Computed values

With HISS+SOC, we obtain for the (010) surface of Bi2 I1 In1 S4 [C2/m] (5.9 Å film) an IP of 6.09 eV.

With GGA-PBEsol, we obtain for the (100) surface of Hg1 S4 Se1 Zn4 [Imm2] (5.8 Å film) an IP of 5.63 eV.

Calculations on the (110) surface of chalcopyrite AISe (10.7 Å film) with HSE yield an IP of 6.26 eV.

Calculations on the (11-20) surface of ordered Cd0.4Zn0.6Se [R3m] (4.1 Å film) with GGA-PBEsol yield an IP of 5.79 eV.

With rMS-RPBEl, we obtain for the (010) surface of Cd1 In1 Li1 Se3 [Cm] (10.5 Å film) an IP of 5.83 eV.

With HSE, we obtain for the (10-10) surface of Cd1 Pb2 Se3 [P-3m1] (7.3 Å film) an IP of 5.22 eV.

Calculations on the (11-20) surface of Pb2SnSeTe2 [P3m1] (11.1 Å film) with MS0 yield an IP of 4.67 eV.

With PBEsol+D3, we obtain for the (010) surface of Mg2 O3 Sr1 [Immm] (8.3 Å film) an IP of 4.21 eV.

With r²SCAN, we obtain for the (10-11) surface of Cr1 Mg1 O3 [R-3] (8.2 Å film) an IP of 4.57 eV.

Calculations on the (110) surface of GeTe2 [I-42d] (16.4 Å film) with HSEsol+SOC yield an IP of 5.06 eV.

With HSE, we obtain for the (001) surface of Ag2SO3 (silver(I) sulfite) [P21/c] (4.7 Å film) an IP of 6.52 eV.

Calculations on the (11-20) surface of Al1 As3 Ga4 N2 [R3m] (5.5 Å film) with GGA-PBEsol yield an IP of 5.08 eV.

With HSE, we obtain for the (100) surface of I5 In2 Tl3 [C2/m] (14.0 Å film) (remark: doubtful: the cells may differ in a second way, such as a distortion that only some of them made, so their differences needn't come from the stated change) an IP of 5.74 eV.

With r2SCAN+D3(BJ), we obtain for the (11-20) surface of In2Ga2AsSb3 [P3m1] (4.4 Å film) an IP of 5.36 eV.

With HSE, we obtain for the (100) surface of Ag1 Cu1 In2 Se4 [I-42m] (5.9 Å film) an IP of 6.03 eV.

With DFT-LDA, we obtain for a nanosheet of Sb2 Se1 Te2 [P-1] (1 layer) an IP of 5.28 eV.

Calculations on a nanosheet of BSe (boron monoselenide) [P-3m1] (2 layers) with DFT-LDA yield an IP of 5.22 eV.

Calculations on a nanosheet of Pt1 Se6 Sn1 Ti1 [P312] (2 layers) with vdW-DF3-opt2 yield an IP of 5.86 eV.

Calculations on the (001) surface of KFeCl4 (potassium tetrachloridoferrate(III)) [P21/c] (9.7 Å film) with r²SCAN yield an IP of 7.65 eV.

Calculations on a nanosheet of Mg1 O6 Si2 Sn1 [R3] (3 layers) with r2SCAN+rVV10 (remark: doubtful) yield an IP of 2.61 eV.

Calculations on the (100) surface of CsRbBr2F2 [I4mm] (8.3 Å film) with HSE yield an IP of 5.49 eV.

With r²SCAN, we obtain for the (001) surface of As1 Ga1 Na1 [C2/m] (21.3 Å film) an IP of 2.92 eV.

Calculations on the (100) surface of Al1 As2 In2 P1 [I-4m2] (8.3 Å film) with r²SCAN yield an IP of 5.36 eV.

With vdW-DF-cx, we obtain for the (11-20) surface of As2 Mg2 Sr1 [P-3m1] (8.8 Å film) an IP of 4.06 eV.